{"formula": "film of rhombohedral BaSnF6 (10-10) on tetragonal ZrO2 (001)", "xc": "r2SCAN+rVV10", "interface separation energy [J/m2]": 1.02, "shortest interatomic distance across the interface [Å]": 1.98, "interfacial dipole [eV]": -0.915}
{"formula": "Fm-3m GeTe(110) on Pm-3m Ca3BiN(110)", "xc": "r2SCAN+rVV10", "interface separation energy [J/m2]": 0.726, "shortest interatomic distance across the interface [Å]": 2.95, "interfacial dipole [eV]": 2.58}
{"formula": "tetragonal HfCuGeAs(112) slab", "sg": "P4/nmm", "xc": "r2SCAN", "electron work function [eV]": 4.43}
{"formula": "cubic GaN (110)/cubic MgSe2 (110) interface, lattice match 2", "xc": "r2SCAN+rVV10 with HSE06 band edges", "ΔE_v (GaN relative to MgSe2) [eV]": -0.691, "ΔE_c (GaN relative to MgSe2) [eV]": -0.353}
{"formula": "anatase-structured TiO2 (101) with a Mo (110) overlayer", "xc": "r2SCAN+rVV10 with HSE06 band edges", "E_c − E_F at the interface [eV]": 0.105}
{"formula": "P21/c Pb2O3(10-1) on I4mm Pb2ZrTiO6(100) [perovskite (110)]", "xc": "r2SCAN+rVV10 with HSE06 band edges", "ΔE_v (Pb2O3 relative to Pb2ZrTiO6) [eV]": 0.0301}
{"formula": "film of rock-salt LiH (100) on tetragonal Ba2ZrO4 (001), lattice match 2", "xc": "r2SCAN+rVV10", "interface separation energy [J/m2]": 0.721, "shortest interatomic distance across the interface [Å]": 1.91, "interfacial dipole [eV]": 1.29}
{"formula": "β-Al0.25Ga1.75O3/β-Al1.5In0.5O3 on a (001) β-Al0.75Ga1.25O3 substrate", "xc": "a dielectric-dependent hybrid+SOC", "remark": "this method failed a lab check: barrier for holes", "ΔE_v (β-Al0.25Ga1.75O3 relative to β-Al1.5In0.5O3) [eV]": 0.215}
{"formula": "Pbam Bi2Al4O9(010) on I-42d CuInS2(110)", "xc": "r2SCAN+rVV10 with HSE06 band edges", "ΔE_v (Bi2Al4O9 relative to CuInS2) [eV]": -2.20, "ΔE_c (Bi2Al4O9 relative to CuInS2) [eV]": 0.466}
{"formula": "antiperovskite Ti3AlN (100) contact on orthorhombic Mg2SiO4 (101)", "xc": "r2SCAN+rVV10 with HSE06 band edges", "remark": "this method failed a lab check: a barrier's change between two metals on one substrate", "E_c − E_F at the interface [eV]": 2.28, "E_F − E_v at the interface [eV]": 4.50}
{"formula": "amorphous SiO2–HfO2 dielectric stack incorporating a layer of Ca–V–O with cation fractions of 50% Ca and 50% V", "xc": "r2SCAN", "remark": "a learned potential made the glass", "threshold-voltage change (ΔV_TH) [V]": -0.454, "thickness gain [Å]": 2.82, "ΔE per cation vs. crystalline oxide [eV]": -0.613}
{"formula": "film of rock-salt HoAs (100) on fcc Pd (100)", "xc": "r2SCAN+rVV10", "interface separation energy [J/m2]": 2.82, "shortest interatomic distance across the interface [Å]": 2.38, "contact potential difference Φ(HoAs) − Φ(Pd) [eV]": -1.12}